According to B2GP-PLYP-D3(BJ)//ωB97X-D3(BJ), gaseous Hf(MeCp)Me(OMe)⁻ (singlet, anion of: methoxo(methyl)(methylcyclopentadienyl)hafnium) (remark: more diffuse functions might bind the anion more) has a ΔE(singlet → triplet) excluding zero-point energy of 0.55 eV.

At the B2GP-PLYP-D3(BJ)//ωB97X-D3(BJ) level, gaseous Mo(cod)(CO) (name: carbonyl(1,5-cyclooctadiene)molybdenum) shows a ΔE(singlet → triplet) excluding zero-point energy of 0.33 eV.

According to ωB97M-V//ωB97X-D3(BJ), gaseous NHF⁺ (singlet, cation of: fluorohydridonitrogen) (remark: a ground state's spin is unsure) has a ΔE(singlet → triplet) excluding zero-point energy of 0.26 eV.

At the PBE0-D3(BJ)//ωB97X-D3(BJ) level, gaseous Zr(NMe2)2 (name: bis(dimethylamido)zirconium) (remark: a ground state's spin is unsure) shows a ΔE(singlet → triplet) excluding zero-point energy of -0.01 eV.

According to r2SCAN-D4//ωB97X-D3(BJ), gaseous LaH (name: lanthanum monohydride) has a ΔE(singlet → triplet) excluding zero-point energy of 0.00 eV.

At the r2SCAN-D4//ωB97X-D3(BJ) level, gaseous WCp(CO)⁻ (singlet, anion of: carbonyl(cyclopentadienyl)tungsten) (remark: a ground state's spin is unsure; the ion may have a lower form) shows a ΔE(singlet → triplet) excluding zero-point energy of -0.02 eV and a relative electronic energy of the quintet (singlet = 0) of 0.09 eV.

At the ωB97M-V//ωB97X-D3(BJ) level, gaseous Rh(Me-amd)2⁺ (singlet, cation of: bis(N,N'-dimethylacetamidinato)rhodium) (remark: a ground state's spin is unsure; spin-contaminated) shows a ΔE(singlet → triplet) excluding zero-point energy of 0.03 eV.

At the r2SCAN-D4//ωB97X-D3(BJ) level, gaseous Ni(dmap)2 (name: bis(1-dimethylamino-2-propoxo)nickel) shows a ΔE(singlet → triplet) excluding zero-point energy of 0.23 eV.

According to r2SCAN-D4//ωB97X-D3(BJ), gaseous Co(CO)3⁻ (singlet, anion of: tricarbonylcobalt) has a ΔE(singlet → triplet) excluding zero-point energy of 0.54 eV.

According to PBE0-D3(BJ)//ωB97X-D3(BJ), gaseous Mo(NtBu)2Me⁻ (singlet, anion of: bis(tert-butylimido)(methyl)molybdenum) (remark: a ground state's spin is unsure) has a ΔE(singlet → triplet) excluding zero-point energy of -0.04 eV.

According to r2SCAN-D4//ωB97X-D3(BJ), gaseous Rh(EtCp)(C2H4) (name: (ethylcyclopentadienyl)(ethylene)rhodium) has a ΔE(singlet → triplet) excluding zero-point energy of 0.35 eV.

At the ωB97M-V//ωB97X-D3(BJ) level, gaseous ZrCl2(NH2)⁻ (singlet, anion of: amidodichlorozirconium) shows a ΔE(singlet → triplet) excluding zero-point energy of 0.29 eV.

At the ωB97M-V//ωB97X-D3(BJ) level, gaseous Ru(PF3)4 (name: tetrakis(trifluorophosphine)ruthenium) shows a ΔE(singlet → triplet) excluding zero-point energy of 0.44 eV.

According to PBE0-D3(BJ)//ωB97X-D3(BJ), gaseous Ti(NMe2)2(OH)⁻ (singlet, anion of: bis(dimethylamido)(hydroxo)titanium) (remark: a ground state's spin is unsure) has a ΔE(singlet → triplet) excluding zero-point energy of -0.10 eV.

According to ωB97M-V//ωB97X-D3(BJ), gaseous IrOCl2⁺ (singlet, cation of: dichlorooxoiridium) has a ΔE(singlet → triplet) excluding zero-point energy of 0.23 eV.

According to r2SCAN-D4//ωB97X-D3(BJ), gaseous RuO2(OH)⁻ (singlet, anion of: hydroxodioxoruthenium) has a ΔE(singlet → triplet) excluding zero-point energy of 0.22 eV.